The N–Sc complex (Nᵢ–Sc_{Al}) in w-aluminum nitride (charge +2, spin 1/2, about Cs symmetry, nucleus: Al with 4 N at 1.85 to 1.95 Å, 4.49 Å from the atom with the most spin, mean of 2 alike) was studied in r2SCAN on HSE06 geometries (remark: the isotropic part lacks core polarization), where its isotropic ²⁷Al HFCC equals 2.87 MHz and its ²⁷Al dipolar hyperfine coupling b (A∥ = a_iso + 2b) equals 0.54 MHz.